Computed values

| Compound | System | Functional | Remark | Intensity-weighted band centre (harmonic) [cm-1] |
|---|---|---|---|---|
| α-cristobalite SiO2(101) with 4.9 single silanols per nm² | band of the bend of CH bonded to two C and Hf (the 4th highest in wavenumber of 4 such; 4 modes per cell) at the reacting site after the step O-H* + Hf(MeCp)2Me(OMe) → O-Hf(MeCp)2Me* + MeOH, 1.6 nm² cell | rev-vdW-DF2 | such values missed their lab check in r2SCAN+rVV10; the product may have lower forms | 787 |